{"formula": "Ca4SbAsBr2", "sg": "I-4m2", "xc": "DFT (LDA)", "mean electron mass [m_e]": 0.35}
{"formula": "NaK7O4", "sg": "Imm2", "xc": "DFT (LDA)", "mean electron mass [m_e]": 0.33}
{"formula": "PbSrCu2Lu2S6", "sg": "Amm2", "xc": "DFT-PBEsol", "mean electron mass [m_e]": 0.62}
{"formula": "CsGeO6Cl", "sg": "P312", "xc": "DFT (r2SCAN)", "mean electron mass [m_e]": 0.75}
{"formula": "C2N2S", "sg": "Cmce", "xc": "HSE06+D3", "mean electron mass [m_e]": 1.34}
{"formula": "RbPbBr3 (rubidium lead tribromide)", "sg": "R-3c", "xc": "r2SCAN+SOC", "mean electron mass [m_e]": 0.25}
{"formula": "Na2CsAs", "sg": "R-3m", "xc": "mBEEF", "mean electron mass [m_e]": 0.18}
{"formula": "ZnAg2SiS2Te2", "sg": "Cm", "xc": "DFT-PBEsol", "mean electron mass [m_e]": 0.13}